Calculated properties

[r2SCAN] WSi2 [No. 139], unsupported (110) film with a thickness of 0.68 nm, made, 3 atomic layers thick, top surface covered by an ordered hydrogen overlayer at 5.6 atoms nm⁻²: height of H above the film's highest atom = 1.62 Å, shortest distance from adsorbed H to W = 1.75 Å
[r2SCAN] amorphous InGaZnO4 generated with a cooling rate of 270 K/ps, O atom (bonded to 4 In; to 4 In and 1 Zn without the defect; 3.49 Å from the defect) at interstitial H (charge -1; as H on metal; nearest metals Zn at 1.6 Å, Zn at 1.8 Å, In at 2.7 Å, Zn at 3.2 Å and Zn at 3.6 Å) (remark: such values missed their lab check; a learned potential made the glass; the structure isn't a minimum in HSE06; usually not the lowest form at this charge): quadrupole coupling C_Q of ¹⁷O = 5.98 MHz, field-gradient asymmetry η = 0.21
[ωB97X-D3(BJ)] gaseous chd⁺, doublet, cation of: 1,3-cyclohexadiene: least positive Hirshfeld charge on one CH group = 0.13 e, most positive Hirshfeld charge on one CH group = 0.21 e, Hirshfeld charge on each CH2 group = 0.16 e, lowest Hirshfeld spin population on one CH group = 0.11, highest Hirshfeld spin population on one CH group = 0.31, Hirshfeld spin population on each CH2 group = 0.09
[HSE06 ΔSCF on r²SCAN+rVV10 geometries] α-cristobalite SiO2(101) with 4.9 single silanols per nm², F atom (bonded to Si; accepting an H bond from O; one of 2 alike) of intact adsorbed SiF2, coverage 0.61 per nm² (remark: not checked against measurements; at best metastable, as a reacted form is lower): core-level F 1s binding-energy shift (relative to F bonded to Si in gaseous SiF2) = -1.45 eV
[r²SCAN+rVV10] bare Mo(110), reaction C2H5O* + H2O → EtOH + OH* at a full inhibitor layer of ethanol (bound by EtOH → C2H5O* + ½ H2; 5.9 per nm²), 1.54 nm² cell (remark: this method missed its lab check on layers' densities and losses; a barrierless path may exist; includes a rearrangement of the surface; the reference surface relaxed to a lower form): activation barrier (from the adsorbed state) = 0.04 eV
[PBEsol on HSE06 geometries] C [Fd-3m], vacancy of C, charge -1, spin 3/2, about Td symmetry (remark: such values missed their lab check; not corrected for spin contamination; values under 150 MHz may be the supercell's): zero-field splitting D (spin-spin part only) = 0.00 MHz, size of the zero-field splitting E (spin-spin part only) = 0.00 MHz
[r²SCAN+rVV10] a-SiBCN containing 8 at.% H (Si28B24N54C8H10 cell), reaction Si-C + HF → Si-F + H-C of one molecule with one Si-C bond, at one 1.98 Å bond picked for a low transition state, with the attacked Si bonded to 3 N and 1 C, and the leaving C to 1 B and 3 Si at angles of 97°, 102° and 136° to the bond, before the molecule comes (remark: the glass is a bond-switching model): Bader charge of the attacked Si = 2.97 e, Bader charge of the leaving C = -2.68 e
[HSE06//r²SCAN+rVV10] restructured clean m-HfO2(001) after adsorption of 2.8 HCl molecules per nm², removal of one surface atom as H2O(g), surface unit cell of 1.05 nm² (remark: not checked against measurements; an upper bound): removal energy (at the easiest site found, with any ligands taken from the surface) = 1.65 eV
[r2SCAN] interstitial Zn solute atom in hydrogenated amorphous silicon carbonitride SiCN:H (21% H), q = +2, average of the lowest-energy sites of the cells (remark: the glass is a bond-switching model; the guest binds to a flaw of the glass in some cells): Bader charge of Zn = 1.06 e, net spin moment = 0 μB
[ωB97M-V/C-PCM//B3LYP-D4] aqueous cleavage of the Hf-O bond of Hf(OH)3-OAl(OH)2(H2O) (a cluster model of doped or mixed HfO2) by H3PO4, plus 3 explicit H2O, etchant conc. 1 M, route beginning with attachment of the incoming group to the metal (remark: this method missed its lab check; the change with temperature is unreliable; the metal has fewer neighbors than in many solids, so may react far more easily than its film; the metal may hold too few waters; ωB97M-V's barriers on metals are below measured ones; forms with a further bridge, which can be much lower, were left out): log10 of the Eyring rate per bond in s⁻¹ (80 °C, 1 mol/L of etchant) = -0.9, log10 of the Eyring rate per bond in s⁻¹ (160 °C, 1 mol/L of etchant) = 1.6
[r²SCAN+rVV10] AlCl3 adsorbed on H-terminated 4H-SiC(000-1), with one H on each top C atom, undissociated, 1.02 molecules/nm²: deformation energy of the surface = 0.02 eV, deformation energy of the adsorbate = 0.08 eV, interaction energy of the deformed adsorbate and surface = -0.57 eV, nonlocal dispersion term of the adsorption energy = -0.31 eV, zero-point energy change on adsorption = 0.01 eV, highest harmonic wavenumber of the adsorbate = 599 cm-1
[r2SCAN] diffusion of the Sc self-interstitial along the Σ11 (113)[1-10] symmetric tilt grain boundary in L12 Al3Sc (remark: not checked against measurements; a path might leave an antisite behind): migration barrier (along [1-10]) = 1.60 eV
[r²SCAN on r²SCAN+rVV10 geometries] bare Ir(111) slab, surface Ir atom (bonded to 9 Ir, and to N of the adsorbate; 0.1 Å above the adsorbate-free surface's top heavy atom; one of 3 alike) beside adsorbed atomic N, coverage 0.98 × 10¹⁴ cm⁻²: Bader charge of Ir (ground state) = 0.19 e, Bader charge of Ir (with the core hole, counting its charge) = 0.02 e
[rev-vdW-DF2] adsorbate-free W(110) surface, ordered monolayer of the alkyne C14H26 (R-C≡CH → RCC* + ½ H2, R = dodecyl), grafting density 3.54 molecules/nm², 1 per simulation cell (remark: this kind of calculation missed its lab check): monolayer thickness (from the uncoated surface's top atom to the molecules', not counting H) = 11.4 Å
[ωB97M-V/C-PCM//B3LYP-D4] aqueous reaction H2O2 + H16Si10 (SMILES [SiH2]1[SiH]2[SiH2][SiH]3[SiH2][SiH]1[SiH2][SiH]([SiH2]2)[SiH2]3) → H2O + H16OSi10 (SMILES O1[SiH2][SiH]2[SiH2][SiH]3[SiH2][SiH]1[SiH2][SiH]([SiH2]2)[SiH2]3), undissociated solutes at 1 mol L⁻¹ in pure water, no explicit solvent molecules (remark: checked against only a few measurements): Gibbs energy of reaction at 25 °C = -465.5 kJ/mol
[r²SCAN+rVV10] free-standing (01-11) film of 8 cation layers cut from hexagonal (P-3m1) La2O3, orientation given in the axes of a 3.9 × 3.9 × 6.1 Å cell, both faces clean (remark: not checked against measurements; the k-mesh can miss a band edge): electron affinity (from the bulk band edge, mean of both faces) = 1.00 eV